Calculated properties

We ran DFT-r2SCAN on B2Os2Sr (Fddd, #70) and found that its magnetic moment per atom is 0.00 μB per atom.
We ran DFT-r2SCAN on tetragonal perovskite RbTaO3 (P4mm) (remark: without LO-TO splitting) and found that its ω_max(Γ) is 563 cm^-1.
We ran DFT-r2SCAN on HfSc2Ti6 (P6/mmm, #191) and found that its average volume per atom is 19.2 A^3/atom.
When Ba5Cu7K7O12 (Cm, #8) is calculated with r2SCAN+U, the signed distance to the hull of all other phases (positive above) is 14 meV/atom.
We ran TASK on KPt2S3 (R-3m, #166) and found that its excess of the minimum direct energy gap over E_g (DFT, TASK functional) is 0.00 eV.
We ran DFT-r2SCAN on Ca2N5Y3Zn2 (I4/mmm, #139) and found that its mass density is 5.03 g/cc, its signed distance to the hull of all other phases (positive above) is 77 meV/atom, its cohesive energy per atom is 4.89 eV per atom and its DOS(E_F) is 0.27 per eV per atom.
When FK2Nb3O8Sn (Cm, #8) is calculated with r2SCAN, from the Fermi surface, the ⟨ħω_p⟩ is 3.29 eV.
We ran DFT-PBEsol on TiNbRu4Ga2 (P4/mmm) and found that its magnetic moment per atom is 0.00 μB per atom.
When NTe3Y3 (011) (P2_1/c, #14) is calculated with r2SCAN+rVV10, the surface energy per unit area is 0.79 J/m².
When CaCdN3Ta (Cc, #9) is calculated with r2SCANh, the computed direct gap E_g^dir is 3.55 eV, the mass density is 6.53 g/cc and the signed distance to the hull of all other phases (positive above) is 78 meV/atom.
We ran r2SCAN+rVV10 on Pb2Se5 (P2_12_12, #18) and found that its mass density is 6.70 g/cc, its signed distance to the hull of all other phases (positive above) is 36 meV/atom and its cohesive energy per atom is 3.16 eV per atom.
We ran perturbation theory (r2SCAN) on Hg2W3MoSe6S2 (R-3m) and found that its ε_∞ (AMSET input) is 13.0.
We ran r2SCAN+U on Nb2O4V (Cm, #8) and found that its G is 118 GPa and its Young's modulus is 288 GPa.
When C7Hf4Sc2 (I4/mmm, #139) is calculated with isotropic Eliashberg theory in PBEsol, the isotropic Migdal–Eliashberg critical temperature is 0.1 K.
We ran DFT-r2SCAN on C3TiW2 (P-3m1, #164) and found that its heat of formation is -0.22 eV per atom.
When Mo3NO3 (P6_3/m, #176) is calculated with DFT-PBEsol, the G is 100 GPa and the Young's modulus is 256 GPa.
When NbNiO6Sb (P-42_1m, #113) is calculated with r2SCAN+U (remark: without LO-TO splitting), the ω_max(Γ) is 878 cm^-1.
When AgCu2TaSe4 (P-42m) is calculated with DFT-HSE06, the computed E_gap is 2.37 eV.
When Ir3MgRu2 (P-6m2, #187) is calculated with DFT-r2SCAN, the G is 142 GPa and the Young's modulus is 364 GPa.
We ran DFT-r2SCAN on Al3CuDy (I4mm, #107) and found that its ρ(300 K) is 12.0 micro-ohm cm.
When NbGe2 (Cmcm) is calculated with DFT-r2SCAN, the heat of formation is -0.19 eV per atom. In experiments on NbGe2 (P6222), the formation enthalpy is -20.8 kcal/mol (298 K).
When Mn7IrO16 (Cmmm) is calculated with r2SCAN+U (remark: the magnetic order is undecided), the magnetic moment per atom is 0.58 μB per atom.
We ran G₀W₀@r2SCAN (with r2SCAN's spin-orbit coupling added) on HfO2 (Pbcn, #60) and found that its computed min. direct gap (G0W0, incl. SOC) is 7.05 eV and its computed energy of the minimum direct gap above E_g in G₀W₀ with SO coupling is 0.05 eV.
We ran r2SCAN+rVV10 on As6KRbSi6 (Pmc2_1, #26) and found that its mass density is 3.46 g/cc, its signed distance to the hull of all other phases (positive above) is 0 meV/atom and its cohesive energy per atom is 3.83 eV per atom.